Computed values

formula	space group	theory	remark	result
V(PO4)F	C2/c	HSE	-	calculated band-gap energy 2.9 eV
CsBaPaO₄ (cesium barium protactinium oxide)	I4mm, #107	r²SCAN	-	energy above hull (E_hull) 39 meV/atom; cohesive energy per atom 6.12 eV per atom; crystallographic density D_x 6.75 g/cc; formation enthalpy with spin-orbit coupling -3.214 eV per atom
BaHgCr2O8	R-3	r²SCAN	-	mean Bader effective charge Q_B of Ba 1.69 e; mean Bader effective charge Q_B of Hg 1.30 e; mean Bader effective charge Q_B of Cr 2.16 e; mean Bader effective charge Q_B of O -0.91 e
Au2In3Ga	P-4m2	r²SCAN	metallic, and in good metals electrons carry most of the heat	K/G 3.49; v_l 3.17 km s⁻¹; transverse sound velocity 1.44 km s⁻¹; average speed of sound 1.63 km s⁻¹; θ_D 171 K; κ_L,min 0.42 W m-1 K-1
TiTaB₄ (titanium tantalum boride)	I-4m2, #119	r²SCAN	-	ε″ (interband, 3 eV) 12; ε″ (interband, 5 eV) 8.4
Cs₃CrCl₇ (cesium chromium chloride)	P2₁/c, #14	r²SCAN+U+rVV10	-	plasma frequency ω_p 0.28 eV; v_F,rms 0.49 ×10⁵ m/s; λ × ρ_0 346 ×10⁻¹⁶ Ω m²; ħω_p,min 0.21 eV; largest principal plasma frequency 0.35 eV; ρλ along the most favorable axis 239 ×10⁻¹⁶ Ω m²
Y₆FeSe₂ (yttrium iron selenide)	P-62m, #189	r²SCAN	-	net spin moment 0.1 μ_B/atom
BaSrYBiO₆	F-43m, #216	r²SCAN	-	O quadrupolar coupling constant C_Q (absolute value) 4.22 MHz; highest O NQR frequency 1.25 MHz
SrZn₂Al intermetallic	Cmcm, #63	r²SCAN	-	ε″ (interband, 0.5 eV) 45; ε″ (interband, 0.75 eV) 29; ε″ (interband, 1 eV) 22; ε″ (interband, 1.25 eV) 21; ε″ (interband, 1.5 eV) 25; ε″ (interband, 2 eV) 18
Ba₅Rh₂ intermetallic	C2/c, #15	r²SCAN	-	plasma frequency ω_p 1.69 eV; v_F,rms 2.49 ×10⁵ m/s; λ × ρ_0 45.3 ×10⁻¹⁶ Ω m²; ħω_p,min 1.46 eV; largest principal plasma frequency 1.99 eV; ρλ along the most favorable axis 33.7 ×10⁻¹⁶ Ω m²
La₃GeS₂	Immm, #71	r²SCAN+rVV10	-	mean atomic volume 27 Å3/atom
YAg₃Ga₃ intermetallic	P2₁/m, #11	r²SCAN	-	mean atomic volume 19 Å3/atom